Calculated properties

Au3Sn2Sb2 in Cm | PET-OMat-S (machine-learned potential) (remark: without LO-TO splitting) | top zone-centre optical mode: 131 cm^-1